DFT results

Task: estimate the r2SCAN result for Zr4IrPtNi2Ge8 [Cm] (remark: doubtful: it includes the strain energy of another functional's geometry).
Answer: ΔE_mix vs. Pm Zr2PtNiGe4 and Pm Zr2IrNiGe4 -3.351 meV per atom